Simulation summary

Formula; Space group; Theory; Result
La9In2Sn; P4/mmm; DFT-r2SCAN; "ρλ figure of merit along the worst transport axis 20.5 ×10⁻¹⁶ Ω m²; transport spin polarization P_t -3 %"
ThRh2B2C; I4/mmm; DFT-r2SCAN; ρλ figure of merit along the worst transport axis 22.8 ×10⁻¹⁶ Ω m²
Co4Ni3; P63/m; DFT-r2SCAN; "ρλ figure of merit along the worst transport axis 10.1 ×10⁻¹⁶ Ω m²; transport spin polarization P_t 86 %"
BaAl5; P6/mmm; DFT-r2SCAN; ρλ figure of merit along the worst transport axis 14.9 ×10⁻¹⁶ Ω m²
AgTi4S8; R-3m; DFT-r2SCAN; ρλ figure of merit along the worst transport axis 424 ×10⁻¹⁶ Ω m²
Cu2Au8Ge; Immm; DFT-r2SCAN; ρλ figure of merit along the worst transport axis 16.4 ×10⁻¹⁶ Ω m²
CaCu6As4; I4/mmm; DFT-r2SCAN; ρλ figure of merit along the worst transport axis 18.8 ×10⁻¹⁶ Ω m²
Ca3Zn8Sn3; Immm; DFT-r2SCAN; ρλ figure of merit along the worst transport axis 29.1 ×10⁻¹⁶ Ω m²
PtCuSb4; P21/c; DFT-r2SCAN; ρλ figure of merit along the worst transport axis 21.0 ×10⁻¹⁶ Ω m²
FeIr2Cu; C2/m; DFT-r2SCAN; ρλ figure of merit along the worst transport axis 13.9 ×10⁻¹⁶ Ω m²
Mg2Ni2Zn; Immm; DFT-r2SCAN; ρλ figure of merit along the worst transport axis 12.8 ×10⁻¹⁶ Ω m²
Zr4GeSb7; Pm; DFT-r2SCAN; ρλ figure of merit along the worst transport axis 165 ×10⁻¹⁶ Ω m²
Ir4Zn5Ga; C2/m; DFT-r2SCAN; ρλ figure of merit along the worst transport axis 21.8 ×10⁻¹⁶ Ω m²
SrAu4In4; P42/nmc; DFT-r2SCAN; ρλ figure of merit along the worst transport axis 23.1 ×10⁻¹⁶ Ω m²
NiRhPdPt; I-4m2; DFT-r2SCAN; "ρλ figure of merit along the worst transport axis 11.8 ×10⁻¹⁶ Ω m²; transport spin polarization P_t -12 %"
LaCuGa2Al; I-4m2; DFT-r2SCAN; ρλ figure of merit along the worst transport axis 24.9 ×10⁻¹⁶ Ω m²